First-principles data

When β-tridymite silica (under 2 GPa pressure) is calculated with PBE (remark: doubtful), the hole mass (harmonic mean over directions) is 1.481 m_e.